1. clean (110) surface of molybdenum, diethylzinc adsorbed on a full inhibitor layer of butanethiol (bound by BuSH → C4H9S* + ½ H2; 5.9 per nm²), 1.54 nm² cell: r2SCAN+rVV10 (remark: not checked against measurements) molecular adsorption energy (negative if bound) -0.44 eV
2. amorphous Al2O3 with 7.2×10¹⁴ OH/cm², reaction MoCl5 → MoCl4* + Cl* at a full inhibitor layer of FC6H4NH2 (bound by FC6H4NH2 + OH* → C6H5NF* + H2O; 3.6 per nm²), 1.11 nm² cell: optB88-vdW//r2SCAN+rVV10 (remark: not checked against measurements; one patch of a glass that a learned potential made; the slab has a lower form) reaction energy from the separated reactants to the adsorbed products 0.03 eV
3. (2×1)-reconstructed Si(100) with each dimer capped by one NH2 and one H (NH2 groups all on the same side of the row), reaction N-H* + MoO2Cl2 → N-MoO2Cl* + HCl, 1.18 nm² cell: r2SCAN+rVV10 (remark: not checked against measurements; the adsorbed by-product has given its proton to another atom) reaction energy from the separated reactants to the adsorbed products -0.92 eV, byproduct desorption energy, E_des 0.90 eV
4. non-crystalline Si3N4 with areal densities of 4.3 F and 4.3 NH per square nanometre, reaction Ru(PhEt)(Et-chd) → Ru(PhEt)* + Et-chd (Ru(PhEt)(Et-chd) = (1-ethyl-1,4-cyclohexadiene)(ethylbenzene)ruthenium), 1.16 nm² cell, gas at 10 Pa: transition-state theory on ωB97M-V//r2SCAN+rVV10 (remark: r2SCAN+rVV10 missed its lab check on sticking probabilities; a higher saddle may lie on the way; a lower path may exist; an approximate top, which may be no true saddle; crowded by its periodic images; its edge-sharing tetrahedra may be unusually reactive; one patch of a glass that a learned potential made; the slab has a lower form) Arrhenius parameter E_a for the rate constant from the adsorbed state at 250 °C 2.10 eV, log10 of the forward rate constant from the adsorbed state (s⁻¹) at 250 °C -6.4
5. SiOCH model surface of methylated a-SiO2 (2.8 Si-CH3/nm², 1.4 OH/nm²), reaction O-H* + Ru(acac)2(CO)2 → O-Ru(acac)(CO)2* + Hacac (Ru(acac)2(CO)2 = bis(acetylacetonato)dicarbonylruthenium) at a full inhibitor layer of acetic acid (bound by AcOH + OH* → C2H3O2* + H2O; 0.7 per nm²), 1.45 nm² cell: HSE06-D3(BJ)//r2SCAN+rVV10 (remark: not checked against measurements; one patch of a glass that a learned potential made; the slab may have a lower form) reaction energy from the separated reactants to the adsorbed products 0.47 eV, overall reaction energy, separated reactants to separated products 1.36 eV
6. wurtzite CoO(0001) with 5.7 bridging OH per nm² (a model of cobalt's native oxide), carrying the product of Ru(dmbd)(CO)3 → Ru(dmbd)(CO)2* + CO, reaction Ru(dmbd)(CO)2* + H2 → RuH(CO)2(dmbd·H)*, 1.40 nm² cell, gas at 10 Pa: transition-state theory on r2SCAN+rVV10 (remark: not checked against measurements) log10 of the attempt frequency for reaction from the adsorbed state in s⁻¹ at 250 °C 10.5, log10 of the forward rate constant from the adsorbed state (s⁻¹) at 250 °C -3.0
7. clean (111) surface of copper, HfCl4 adsorbed on a full inhibitor layer of CF3C2H4SH (bound by CF3C2H4SH → C3H4SF3* + ½ H2; 6.1 per nm²), 1.48 nm² cell: transition-state theory on optB88-vdW//r2SCAN+rVV10 (remark: not checked against measurements; with estimated vibrations) lg(k_des/s⁻¹), molecular desorption, T = 150 °C 12.0, lg(k_des/s⁻¹), molecular desorption, T = 250 °C 12.9
8. amorphous HfO2 with 6.7 OH per nm², reaction [C4H9S]* + ZrCp(NMe2)3 → NMe2* + [C4H9S]Zr(C5H5)(NMe2)2 (ZrCp(NMe2)3 = (cyclopentadienyl)tris(dimethylamido)zirconium) at a full inhibitor layer of butanethiol (bound by BuSH + OH* → C4H9S* + H2O; 3.3 per nm²), less one molecule per cell,, 1.19 nm² cell: r2SCAN+rVV10 (remark: not checked against measurements; one patch of a glass that a learned potential made) overall reaction energy, separated reactants to separated products 1.21 eV
9. pristine TiN(100), reaction [C2H5S]* + Ru(tmm)(CO)3 → [C2H5S]Ru(tmm)(CO)2* + CO (Ru(tmm)(CO)3 = tricarbonyl(trimethylenemethane)ruthenium) at a full inhibitor layer of diethyl sulfide (bound by Et2S → C2H5S* + C2H5*; 2.2 per nm²), 1.78 nm² cell: rev-vdW-DF2//r2SCAN+rVV10 (remark: not checked against measurements; a higher saddle may lie on the way; an unconfirmed saddle) apparent activation energy relative to the separated reactants 1.01 eV
10. clean (0001) surface of ruthenium, reaction Hf(NMe2)4 → Hf(NMe2)3* + NMe2* (Hf(NMe2)4 = tetrakis(dimethylamido)hafnium) at a full inhibitor layer of octylphosphonic acid (bound by OctPO3H2 → PC8H18O3* + ½ H2; 5.7 per nm²), less one molecule per cell,, 1.57 nm² cell, gas at 10 Pa: transition-state theory on r2SCAN+rVV10 (remark: not checked against measurements; a surface atom is drawn up, over an unknown barrier; from a constrained structure, not a true saddle; the final products' energy is unknown; the reference layer relaxed to a lower form; with estimated vibrations) log10 of net reaction events per site per second at 150 °C, disregarding competing reactions -102.6, log10 of net reaction events per site per second at 250 °C, disregarding competing reactions -84.2, log10 of net reaction events per site per second at 350 °C, disregarding competing reactions -71.8
11. bare W(110), MoOF4 adsorbed on a full inhibitor layer of aniline (bound by aniline → C6H6N* + ½ H2; 2.7 per nm²), less one molecule per cell,, 1.48 nm² cell: transition-state theory on optB88-vdW//r2SCAN+rVV10 (remark: not checked against measurements; with estimated vibrations) Arrhenius activation energy for molecular desorption (400 °C) 3.92 eV, lg(k_des/s⁻¹), molecular desorption, T = 250 °C -19.3, lg(k_des/s⁻¹), molecular desorption, T = 400 °C -10.9, lg(k_des/s⁻¹), molecular desorption, T = 550 °C -5.5
12. pristine TiC(100), reaction RuCp2 → Ru(C5H5)* + C5H5* (RuCp2 = bis(cyclopentadienyl)ruthenium), 1.21 nm² cell: RPBE//r2SCAN+rVV10 (remark: not checked against measurements; the path was followed in a higher electronic state) ΔE_rxn (separated reactants → adsorbed products, surface annealed) 1.42 eV
13. clean (111) surface of platinum, MoO2Cl2 adsorbed on a full inhibitor layer of pyridine (bound by pyridine → C5H4N* + ½ H2; 4.2 per nm²), 1.67 nm² cell: r2SCAN+rVV10 (remark: the adsorbed precursor is ionized, so this holds only at about one per cell) smallest separation between an O atom of the molecule and an H atom of an inhibitor 2.26 Å, precursor Mo height above the top non-hydrogen atom of the undisturbed layer 2.0 Å, Q_Bader(adsorbate) -0.62 e
14. adsorbate-free (010) face of NiSi (Miller indices referred to the Pnma cell with b shortest), reaction Ru(dmbd)(CO)3 → C9H9O3Ru* + H* (by C-H scission; Ru(dmbd)(CO)3 = tricarbonyl(2,3-dimethylbutadiene)ruthenium), 1.13 nm² cell, gas at 10 Pa: transition-state theory on optB88-vdW//r2SCAN+rVV10 (remark: r2SCAN+rVV10 missed its lab check on sticking probabilities; a lower path may exist; a lower, reacted state exists; includes a rearrangement of the surface; the slab has a lower form) Arrhenius parameter E_a for the rate constant from the adsorbed state at 250 °C 1.20 eV, log10 of the forward rate constant from the adsorbed state (s⁻¹) at 250 °C 2.9
15. clean C54-TiSi2(001) surface, H2O adsorbed on a full inhibitor layer of acetylacetone (enol) (bound by Hacac → C5H7O2* + H*; 2.6 per nm²), 1.57 nm² cell: r2SCAN+rVV10 (remark: this method missed its lab check on layers' densities and losses; includes a rearrangement of the surface; the slab has a lower form) molecular adsorption energy (negative if bound) -0.56 eV
16. clean (0001) surface of cobalt, reaction Mo(cht)(CO)3 → Mo(cht)(CO)2* + CO* (Mo(cht)(CO)3 = tricarbonyl(cycloheptatriene)molybdenum), 0.84 nm² cell, gas at 10 Pa: transition-state theory on r2SCAN+rVV10 (remark: this method missed its lab check on sticking probabilities) log10 of net reaction events per site per second at 150 °C, disregarding competing reactions 4.2, log10 of net reaction events per site per second at 250 °C, disregarding competing reactions 4.1, log10 of net reaction events per site per second at 350 °C, disregarding competing reactions 4.1, log10 of net reaction events per site per second at 450 °C, disregarding competing reactions 4.1
17. hydroxylated wurtzite ZnO(0001) (5.6 bridging OH/nm²), reaction MoCl5 → MoCl4* + Cl* at a full inhibitor layer of (dimethylamino)trimethylsilane (bound by SiMe3(NMe2) + H* → SiC3H9* + C2H7N; 2.8 per nm²), 1.44 nm² cell: r2SCAN+rVV10 (remark: the polar slab has an unscreened field) Bader charge of the reacting Zn atom at the transition state 1.29 e, Bader charge of the reacting O atom at the transition state -1.12 e, Bader charge of the reacting Mo atom at the transition state 2.14 e, Bader charge of the reacting Cl atom at the transition state -0.55 e